Computed values

Compound	Theory	net magnetic moment μ [Bohr magnetons per atom]
oxyvanite (trivanadium pentoxide)	DFT (LDA)	0.58